Simulation summary

According to r2SCAN+rVV10, an Y<sub>3</sub>Ni<sub>2</sub>Si<sub>2</sub>(100) slab (space group Immm, no. 71) (10.0 Å thick film) has a specific surface energy of 1.77 J/m².